{"formula": "Co₂PtTe₄", "sg": "I4₁/amd, no. 141", "xc": "GGA-PBEsol", "density of states within about 0.4 eV of the Fermi level [states/eV per atom]": 0.427}
{"formula": "MgIn2Bi", "sg": "P4/mmm", "case": "neutral Bi-on-In antisite, 32-atom cell", "xc": "GGA-PBEsol", "density of states within about 0.4 eV of the Fermi level [states/eV per atom]": 0.435}
{"formula": "Ti₃ZnC₂ MAX phase", "case": "neutral Ti vacancy defect (6-fold site), 48-atom supercell", "xc": "r2SCAN+D3(BJ)-ATM", "density of states within about 0.4 eV of the Fermi level [states/eV per atom]": 0.518}
{"formula": "WCo₂Ni", "sg": "P4/mmm, no. 123", "case": "Ni-site Pd, 1 of 8 replaced", "xc": "HISS", "remark": "doubtful: the average over energy may be far from the value at the Fermi level itself, and can even change the other way", "density of states within about 0.4 eV of the Fermi level [states/eV per atom]": 0.380}
{"formula": "MAX-phase Mo₂GaC", "xc": "HSE", "density of states within about 0.4 eV of the Fermi level [states/eV per atom]": 0.430}
{"formula": "Ca₂Ni₄AlSi₃", "sg": "C222, no. 21", "case": "Si-site Sb (4-fold site), 1 of 9 replaced", "xc": "r2SCAN+SOC", "density of states within about 0.4 eV of the Fermi level [states/eV per atom]": 0.575}
{"formula": "AgSn₂InTe₄", "sg": "P2/m, no. 10", "case": "neutral Ag self-interstitial, 32-atom supercell", "xc": "r2SCAN+SOC", "density of states within about 0.4 eV of the Fermi level [states/eV per atom]": 0.350}
{"formula": "NbN", "sg": "Pm3̄m, no. 221", "xc": "r²SCAN", "density of states within about 0.4 eV of the Fermi level [states/eV per atom]": 0.698}
{"formula": "NbWMo₂Te₈", "sg": "P6̄m2, no. 187", "case": "Te-site Sb (site 4 of 4), 1 of 32 replaced", "xc": "HSE", "remark": "doubtful: the cells may differ in a second way, such as a distortion that only some of them made, so their differences needn't come from the stated change", "density of states within about 0.4 eV of the Fermi level [states/eV per atom]": 0.312}
{"formula": "Sc5ZrP6", "sg": "C2/m", "case": "neutral P vacancy (site 2 of 2), 36-atom cell", "xc": "r²SCAN", "density of states within about 0.4 eV of the Fermi level [states/eV per atom]": 0.262}
{"formula": "Y₂Cr₂C₃", "sg": "C2/m, no. 12", "case": "C-site N (3-fold site), 1 of 12 replaced", "xc": "AM05", "density of states within about 0.4 eV of the Fermi level [states/eV per atom]": 0.624}
{"formula": "Au₂Bi₃", "sg": "P6₃/mmc, no. 194", "case": "Au-site In, 1 of 12 replaced", "xc": "HSE", "density of states within about 0.4 eV of the Fermi level [states/eV per atom]": 0.328}
{"formula": "Zr₃Pd₄", "sg": "R3̄, no. 148", "case": "Pd-site Ni (site 2 of 3), 1 of 16 replaced", "xc": "BEEF-vdW", "density of states within about 0.4 eV of the Fermi level [states/eV per atom]": 0.896}
{"formula": "Ta₂MoVS₈", "sg": "Pmm2, no. 25", "xc": "rVV10", "density of states within about 0.4 eV of the Fermi level [states/eV per atom]": 0.448, "spin polarisation near the Fermi level [%]": -11.84, "largest spin moment on one atom [μB]": 1.101}
{"formula": "NiTe", "sg": "R3m, no. 160", "xc": "r2SCAN+SOC", "density of states within about 0.4 eV of the Fermi level [states/eV per atom]": 0.526}
{"formula": "ordered Ta₀.₃₇₅Nb₀.₆₂₅", "sg": "P4/mmm, no. 123", "case": "neutral Nb vacancy defect (site 2 of 3), 32-atom supercell", "xc": "r2SCAN+SOC", "density of states within about 0.4 eV of the Fermi level [states/eV per atom]": 1.309}